formula	system	functional	remark	Ir-O separation at the saddle point for the dissociating bond [angstrom]	transition-state imaginary-mode wavenumber with immobile slab atoms, sign dropped [cm-1]	net adsorbate charge at the transition state from Bader analysis [e]	ΔE_ZPE‡ for the forward reaction [eV]
reaction Ir(acac)3* → Ir(acac)2* + acac* on Ir(211) precovered with 5.5 NH per nm²	1.82 nm² cell, acac: acetylacetonate	rev-vdW-DF2	the layer rearranges into a higher form than its reference, and a lower one may exist; the search may have missed a lower arrangement of the layer; DFT didn't follow the whole path	2.74	91	-0.25	-0.09